First-principles data

Sr₂CN₂H₂ in P-3m1 | DFT (PBEsol) | incompressibility: 50 GPa
HfCrAl₆ in P4/mmm | MACE-MPA-0 (machine-learned potential) | incompressibility: 120 GPa
PbMgSn2Te4 in Cmmm | DFT (PBEsol) | incompressibility: 47 GPa
Fe₉Al₂Pt in P-3m1, at the lattice parameters of Fe₉Al₂In | DFT (PBEsol) | incompressibility: 159 GPa
FeCoMn in Pnma | DFT (r2SCAN) | incompressibility: 313 GPa
Sr₄IrAg₃ in R-3m | PET-OMat-S (machine-learned potential) | incompressibility: 36 GPa
Ga2Al2As3Sb in P3m1 | PET-OMat-S (machine-learned potential) | incompressibility: 56 GPa
Ga₅C₃N in P6₃mc | PET-MAD-S 1.6+D3(BJ) (machine-learned potential) | incompressibility: 156 GPa
Zr₂AlO in P6₃/mmc | DFT (PBEsol) | incompressibility: 149 GPa
TbCo₄Au in F-43m | PET-OMat-S (machine-learned potential) | incompressibility: 136 GPa
VCo₂PdN in P4/mmm | PET-OMat-S (machine-learned potential) | incompressibility: 187 GPa
Ba2UCrO6 in Fm-3m | DFT (r2SCAN) | incompressibility: 152 GPa
PbMgSnS3 in P3m1 | PET-OMAD-S (machine-learned potential) | incompressibility: 62 GPa
molybdenum monocarbide in P-6m2, at the lattice parameters of VC | DFT (PBEsol) | incompressibility: 594 GPa
HfSn₂S₆ in P-31m | rev-vdW-DF2 | incompressibility: 33 GPa
rubidium chloride in Fm-3m, at the lattice parameters of KCl | DFT (r2SCAN) | incompressibility: 34 GPa [experiment: unstrained RbCl (rocksalt, Fm-3m): bulk modulus 15.6 GPa (293 K)]
BeMgHgSe₃ in Cm | MACE-MPA-0 (machine-learned potential) | incompressibility: 53 GPa
ZrMnIrSn in F-43m, at the lattice parameters of TiMnIrSn | DFT (PBEsol) (remark: doubtful) | incompressibility: 303 GPa
InRuGa in Cmcm | PET-OMat-S (machine-learned potential) | incompressibility: 91 GPa
AuAg3 in Pmm2 | EAM (force field) | incompressibility: 110 GPa
Ti₃MoRu₂ in P-3m1 | MACE-MPA-0 (machine-learned potential) | incompressibility: 205 GPa
MgV₃N in Pm-3m, at the lattice parameters of MgTi₃N | PET-OMat-S (machine-learned potential) | incompressibility: 143 GPa
Y₄Ga₅Ge in C2/m | PET-MAD-S 1.6 (machine-learned potential) | incompressibility: 67 GPa
Hf₂Zr₂O in P4/mmm | DFT (LDA) | incompressibility: 155 GPa